First-principles data

Task: estimate the r2SCAN on r2SCAN+rVV10 geometries result for intact adsorbed W(NtBu)2(NMe2)2 on clean C54 TiSi2(001) surface (surface concentration Γ = 0.64 nm⁻²) (remark: the thin slab distorts; the surface is metastable, as it has a lower form; partly dissociated, with a bond stretched by over 18%; a bond of the surface opens).
Answer: work function with the adsorbate present 3.51 eV

Task: estimate the r2SCAN on r2SCAN+rVV10 geometries result for the adsorbed product of the step H2 → H* + H* (H2 dissociates at a bond to H) on Ni(111) (clean surface) (surface concentration Γ = 1.20 nm⁻²) (remark: the product may have lower forms).
Answer: work function with the adsorbate present 5.00 eV